Within DFT-r2SCAN, a (1 0 0)-oriented surface of Ag₇NiAl₈Te₁₅I [P1, No. 1] (no spin) is found to have an E_surf of 0.28 J m-2.
Bi₂SeS₂ [P2₁/m, No. 11] was studied in r2SCAN+D4, where its cell volume per atom equals 29.2 Å3/atom.
Ge₂Nb₉S₆ [P-62m, No. 189] was studied in DFT-r2SCAN, where its cell volume per atom equals 18.6 Å3/atom.
Within DFT-r2SCAN, a (0 0 1)-oriented surface of CuAu-type In₀.₅Ga₀.₅As is found to have an E_surf of 0.77 J m-2.
Within vdW-DF-cx, Rb₃Rh₂I₉ [R-3c, No. 167] is found to have a net magnetic moment μ of 0.00 μB/atom.
AcBr₃ [P6₃/m, No. 176] was studied in r2SCAN+rVV10, where its elastic shear modulus equals 15 GPa and its tensile modulus equals 39 GPa.
Cs₄Pt₃O₃(TeO₃)₂ [P31m, No. 157] was studied in r2SCAN+rVV10, where its B_0 equals 37 GPa.
Ru₈BeGa₂₃ [C2/m, No. 12] was studied in DFT-r2SCAN, where its B_0 equals 122 GPa.
Within DFT-r2SCAN, a (0001)-oriented surface of AlW₃N₆ [P6₃/mcm, No. 193] is found to have an E_surf of 2.06 J m-2.
Ni₁₄CuZn₅N₄ [P4/m, No. 83] was studied in DFT-r2SCAN, where its ΔH_f equals -0.16 eV atom⁻¹.
FeSi-type RuSi [P2₁3, No. 198] was studied in r2SCAN+rVV10, where its degree of elongation of the equilibrium particle shape equals 1, its flatness of the equilibrium crystal shape equals 1, its weighted surface energy of the Wulff shape equals 2.67 J m-2 and its 5 nm particle formation energy equals -0.397 eV atom⁻¹.
Within DFT-r2SCAN, HgIn₄Ge₄Si₅As₆ [Cc, No. 9] is found to have a net magnetic moment μ of 0.00 μB/atom.